According to DFT-HSE06, NbSeF₉ in R3 has a theoretical least direct gap of 7.05 eV.
At the DFT-r2SCAN level, La₃IrO₇ in Cmcm shows a theoretical least direct gap of 0.26 eV and a theoretical band gap with spin-orbit coupling of 0.35 eV.